Relaxed structures from a DFT study of S substituting for Co at the coincidence interface of Si-terminated CoSi2(111) with Ti(0001)

They can include metastable forms and reference structures, such as a clean host or a free molecule. Learned potentials proposed many of the starting structures, and made any amorphous part.

A slab (Co34SSi70Ti48, net moment 14.4 μB), relaxed in r2SCAN with the first 33 atoms held:
153
Lattice="9.3964 3.255 0 -7.5171 6.51 0 0 0 35.7" pbc="T T F"
Ti -2.58 3.977 13.349
Ti -0.26 5.552 13.349
Ti -2.784 6.773 13.349
Ti 3.94 2.814 13.506
Ti 2.346 4.963 13.506
Ti 5.004 5.27 13.506
Ti 0.183 2.941 13.698
Ti -5.062 4.899 13.698
Ti -0.744 8.462 13.698
Ti 1.878 1.007 14.305
Ti 7.6 4.387 14.305
Ti 1.812 7.653 14.305
Si -1.721 3.299 15.64
Si 1.962 3.299 15.58
Si 5.573 3.314 15.58
Si -3.801 6.369 15.64
Si 3.755 6.434 15.58
Si -0.102 6.635 15.64
Si 0.005 0.009 15.672
Co 3.778 2.088 16.165
Co -1.875 5.434 16.181
Co 1.797 5.467 16.165
Co 5.714 5.493 16.165
Co 0.105 2.149 16.272
Co -5.709 5.362 16.272
Co -0.02 8.791 16.272
Si 3.763 4.349 17.016
Si 1.924 1.046 17.115
Si -3.763 4.343 17.086
Si 0.015 4.344 17.086
Si 7.544 4.408 17.115
Si -1.876 7.615 17.086
Si 1.822 7.593 17.115
S -3.42 5.695 4.922
Ti -2.908 7.97 6.249
Ti -3.843 3.447 6.36
Ti 3.744 4.315 6.459
Ti 0.935 4.798 6.519
Ti -1.055 2.653 6.639
Ti 6.531 3.833 6.55
Ti -1.807 5.46 6.639
Ti 0.055 7.574 6.623
Ti 1.725 2.104 6.694
Ti -4.916 6.067 6.742
Ti 2.718 7.054 6.69
Ti 9.277 3.25 6.827
Ti 6.127 2.131 8.61
Ti 3.381 2.667 8.663
Ti -2.314 3.767 8.746
Ti 5.272 4.904 8.652
Ti 0.509 3.281 8.8
Ti 2.477 5.382 8.762
Ti -0.258 5.975 8.817
Ti -3.208 6.559 8.77
Ti 4.333 7.551 8.817
Ti 7.999 4.268 9.015
Ti 1.584 8.135 9.037
Ti 1.39 0.604 9.149
Ti 4.803 1.747 11.033
Ti 3.784 4.336 11.079
Ti 0.994 4.751 11.108
Ti -1.885 5.411 11.133
Ti 5.505 6.516 11.072
Ti -0.962 2.721 11.272
Ti -4.681 5.987 11.283
Ti -0.013 7.583 11.279
Ti 1.946 2.127 11.487
Ti 6.613 3.881 11.501
Ti 2.729 7.057 11.492
Ti 0.009 0.01 12.128
Si 3.77 2.168 18.546
Si -1.874 5.433 18.547
Si 1.872 5.435 18.545
Si 5.65 5.444 18.546
Si 0.029 2.183 18.591
Si -5.643 5.413 18.591
Si -0.007 8.708 18.591
Co -3.75 4.346 19.349
Co 3.763 4.349 19.281
Co -1.875 7.599 19.349
Co 1.906 1.088 19.362
Co 0.003 4.355 19.35
Co 7.518 4.371 19.36
Co 1.868 7.587 19.364
Si 0.006 0.008 20.116
Si -1.873 3.276 20.126
Si 1.89 3.267 20.114
Si 5.636 3.267 20.108
Si -3.742 6.51 20.124
Si -0.005 6.513 20.133
Si 3.763 6.509 20.113
Si 3.763 4.345 21.621
Si 1.887 1.092 21.66
Si -3.75 4.347 21.655
Si 0.006 4.356 21.659
Si 7.524 4.353 21.657
Si -1.876 7.606 21.655
Si 1.887 7.604 21.664
Co 0.005 0.011 22.412
Co -1.871 3.264 22.422
Co 1.884 3.264 22.416
Co 5.641 3.267 22.405
Co -3.754 6.515 22.417
Co 0.005 6.529 22.434
Co 3.769 6.507 22.416
Si 0.008 2.178 23.186
Si 3.763 2.178 23.171
Si -5.634 5.426 23.174
Si -1.873 5.434 23.178
Si 1.884 5.432 23.173
Si 5.644 5.43 23.184
Si 0.004 8.695 23.188
Si -1.866 3.271 24.71
Si 1.872 3.255 24.724
Si 5.633 3.265 24.699
Si -7.508 6.508 24.701
Si -3.753 6.517 24.717
Si 0.004 6.534 24.735
Si 3.779 6.508 24.725
Co -0.01 2.157 25.5
Co 3.765 2.179 25.474
Co -5.635 5.429 25.475
Co -1.874 5.431 25.48
Co 1.885 5.432 25.471
Co 5.67 5.425 25.5
Co -0.003 8.714 25.503
Si 1.895 1.09 26.249
Si 0.016 4.345 26.248
Si 3.761 4.354 26.246
Si 1.88 7.593 26.25
Si 7.525 4.346 26.262
Si -3.759 4.353 26.251
Si -1.877 7.594 26.252
Si -0.024 2.14 27.782
Si 3.752 2.171 27.768
Si -5.622 5.421 27.768
Si -1.871 5.443 27.771
Si 1.885 5.43 27.774
Si 5.689 5.423 27.782
Si -0.008 8.734 27.787
Co 1.861 1.106 28.545
Co -3.755 4.316 28.546
Co 0.022 4.279 28.541
Co 3.815 4.391 28.54
Co -1.848 7.612 28.546
Co 1.821 7.617 28.543
Si 5.532 3.198 29.2
Si 1.956 3.29 29.179
Si -1.871 3.387 29.201
Si -7.402 6.448 29.201
Si -0.003 6.44 29.18
Si -3.754 6.516 29.187
Si 3.704 6.561 29.18
